DFT results

formula, space group, case, method, result
rhombohedral Co-Ni-Cu compound Co3NiCu, R3m, +1.6% uniaxial deformation along [0001], GGA-PBE, density of states N(E) averaged over approximately EF ± 0.2 eV 0.901 states/eV per atom; spin polarisation near the Fermi level -64.70 %; max. atomic spin moment ms 1.628 μ_B
trigonal titanium chloride (TiCl2), P-3m1, at p = 1.5 GPa, LDA, density of states N(E) averaged over approximately EF ± 0.2 eV 0.642 states/eV per atom
η-AuSn4, Ccce, -0.75% biaxial strain in the (001) plane, GGA-PBE, density of states N(E) averaged over approximately EF ± 0.2 eV 0.426 states/eV per atom; mean biaxial stress (tension positive) -0.560 GPa
tetragonal barium calcium niobium oxide (BaCaNb2O6), P4/mmm, -, GGA-PBE, density of states N(E) averaged over approximately EF ± 0.2 eV 0.261 states/eV per atom